We ran r²SCAN on the (201) surface of Ni3B in Pnma (no spin) and found that its work function is 5.05 eV.
We ran r²SCAN on the (001) TiGeSb surface in P4/nmm, no. 129 and found that its work function is 4.73 eV.
We ran r²SCAN on the (11-20) MoBe$_2$ surface in P6$_3$/mmc, no. 194 and found that its work function is 4.76 eV.
We ran r2SCAN+rVV10 on the (0001) Ta$_2$CBi$_2$ surface in R-3m, no. 166 and found that its work function is 3.94 eV.
We ran r²SCAN on the (21-31) surface of Y2Pd6B in R-3m and found that its work function is 4.32 eV.
When the (211) surface of Co2AlSi3 in Pn-3m (no spin) is calculated with r²SCAN, the work function is 4.50 eV.
We ran r²SCAN on the (101) LaMg$_2$Zn$_4$ surface in I4/mmm, no. 139 and found that its work function is 4.23 eV.
When the (010) Li$_3$Ta$_8$Os$_3$Ir$_5$Sn$_5$Ge$_3$ surface in Pmm2, no. 25 is calculated with r²SCAN, the work function is 4.18 eV.